* Mg2Cd2ZnSe5 (R3m): MACE-MPA-0 (machine-learned potential) lowest optical phonon at the zone centre (negative if imaginary) 26.87 cm⁻¹
* AgAl3CuHgY3 (P-6, hexagonal): PET-MAD-S 1.6 (machine-learned potential) lowest optical phonon at the zone centre (negative if imaginary) 84.97 cm⁻¹
* Ge2N8SiTi3 (R3m, rhombohedral): SevenNet-0 (machine-learned potential) lowest optical phonon at the zone centre (negative if imaginary) 104.3 cm⁻¹
* Co10CuPd intermetallic (Cm, monoclinic): EAM (force field) lowest optical phonon at the zone centre (negative if imaginary) 88.63 cm⁻¹
* CSi7Sn8 (R3m, rhombohedral): MACE-MPA-0 (machine-learned potential) lowest optical phonon at the zone centre (negative if imaginary) 23.15 cm⁻¹
* TaPt4Al5 intermetallic (P4/mmm, tetragonal): PET-OMat-S (machine-learned potential) lowest optical phonon at the zone centre (negative if imaginary) 41.30 cm⁻¹
* Fe5GaSn2 intermetallic (I4/mmm, tetragonal): DFT-LDA (remark: doubtful: it relaxed to a cell whose proportions differ from the given one's by over 8%) lowest optical phonon at the zone centre (negative if imaginary) 83.25 cm⁻¹
* VPd7 intermetallic (Fm-3m, cubic): DFT (PBEsol) lowest optical phonon at the zone centre (negative if imaginary) 46.21 cm⁻¹